Calculated properties

| Compound | Case | Theory | Remark | Result |
|---|---|---|---|---|
| first intermediate in the aqueous cleavage of the Si-H bond of Si(SiH3)F2-H (a cluster model of silicon) by HF2⁻ with NH4⁺ | 3 further explicit waters, etchant at 1 mol/L, its parts already together, associative path; at this point: adduct | ωB97M-V/SMD//B3LYP-D4 | - | Wiberg bond index of the Si–H bond to the leaving group 0.87; intrinsic atomic orbital (IAO) charge on the Si center 1.34 e; IAO charge on the leaving H -0.21 e |
| intermediate in the aqueous cleavage of the Si-H bond of Si(SiH3)F2-H (a cluster model of silicon) by water (helped by NH3) | 3 further explicit waters, etchant at 1 mol/L, associative path; at this point: adduct | ωB97M-V/SMD//B3LYP-D4 | - | Wiberg bond index of the Si–H bond to the leaving group 0.86; intrinsic atomic orbital (IAO) charge on the Si center 1.31 e; IAO charge on the leaving H -0.22 e; Wiberg bond index of the newly formed Si–O bond 0.68 |
| second transition state in the aqueous cleavage of the Si-H bond of Si(SiH3)F2-H (a cluster model of silicon) by acid hydrolysis with H3O⁺ | 3 further explicit waters, etchant at 1 mol/L, associative path; at this point: H transfer | ωB97M-V/SMD//B3LYP-D4 | - | Wiberg bond index of the Si–H bond to the leaving group 0.87; intrinsic atomic orbital (IAO) charge on the Si center 1.31 e; IAO charge on the leaving H -0.20 e |
| the transition state in the aqueous oxidation of the Si-H bond of Si-H on the dimer of a nine-atom cage cut from Si(100) and capped with H (a cluster model of silicon) by H2O2 with HCl | 3 further explicit waters, etchant at 1 mol/L, its parts already together, one-step oxidation; at this point: Si-O forms, H-O forms, Si-H breaks, O-O breaks and H transfer | ωB97M-V/SMD//B3LYP-D4 | probably too high, as this functional overestimates saddles with a long O-O bond | Wiberg bond index of the Si–H bond to the leaving group 0.68; intrinsic atomic orbital (IAO) charge on the Si center 0.09 e; IAO charge on the leaving H 0.00 e; Wiberg bond index of the forming Si–O bond 0.11 |
| the first transition state in the aqueous cleavage of the Si-H bond of Si(SiH3)F2-H (a cluster model of silicon) by F⁻ with NH4⁺ | 3 further explicit waters, etchant at 1 mol/L, its parts already together, associative path; at this point: Si-F forms and Si-O forms | ωB97M-V/SMD//B3LYP-D4 | - | Wiberg bond index of the Si–H bond to the leaving group 0.84; intrinsic atomic orbital (IAO) charge on the Si center 1.30 e; IAO charge on the leaving H -0.24 e |
| transition state in the aqueous oxidation of the Si-H bond of Si-H on the dimer of a nine-atom cage cut from Si(100) and capped with H (a cluster model of silicon) by peracetic acid | 3 further explicit waters, etchant at 1 mol/L, one-step oxidation; at this point: Si-O forms, H-O forms, Si-H breaks, O-O breaks and H transfer | ωB97M-V/SMD//B3LYP-D4 | - | Wiberg bond index of the Si–H bond to the leaving group 0.66; intrinsic atomic orbital (IAO) charge on the Si center 0.40 e; IAO charge on the leaving H -0.10 e; Wiberg bond index of the forming Si–O bond 0.44 |
| transition state in the aqueous oxidation of the Si-H bond of SiH(CH3)2-H (a cluster model of hydrogen-rich SiC or SiCO) by HO2⁻ | 3 further explicit waters, etchant at 1 mol/L, one-step oxidation; at this point: Si-O forms, H-O forms, Si-H breaks, O-O breaks and H transfer | ωB97M-V/SMD//B3LYP-D4 | - | Wiberg bond index of the Si–H bond to the leaving group 0.50; intrinsic atomic orbital (IAO) charge on the Si center 1.21 e; IAO charge on the leaving H -0.24 e; Wiberg bond index of the forming Si–O bond 0.59 |